Formula; Space group; Method; Interband part of Im ε(ω) at a photon energy of 3 eV; Interband part of Im ε(ω) at a photon energy of 5 eV
LaPd4Al6; P-6m2; r²SCAN; 10; 7.5